LDA predicts that Na₂InPb (F4̄3m) has an average DOS within approximately ±0.2 eV of the Fermi level of 0.590 states/eV per atom, a ⟨vF⟩ of 6.732 10⁵ m/s, a stiffness matrix element C11 of 28.24 GPa, a stiffness matrix element C12 of 32.46 GPa and a stiffness matrix element C44 of 8.87 GPa.
LDA predicts that YH₂S₂Cl (P2₁/m) has an average electron effective mass of 0.82 m₀.
PET-OMAD-S (machine-learned potential) gives YZrSnC (P6̄m2) a lowest optical phonon frequency at Γ (imaginary shown as negative) of 55.91 cm⁻¹.
r2SCAN0 gives Ba3La4O9 (R32) a computed energy band gap of 5.31 eV.
PET-MAD-S 1.6 (machine-learned potential) gives ZnO (P63mc) (-1% biaxial strain in the (11-20) plane) a mean atomic volume of 11.7 A^3/atom.
r2SCAN predicts that In₄AlAs₂P₃ (Imm2) (remark: without LO-TO splitting) has a highest-frequency Γ mode without LO–TO splitting of 388 cm⁻¹.
r2SCAN predicts that MgAg₂SnSe₄ (I4̄2m) has a mean atomic volume of 27.4 A^3/atom.
HSE06+D3(BJ) predicts that AlSe (R3m) has a computed smallest direct gap of 2.981 eV.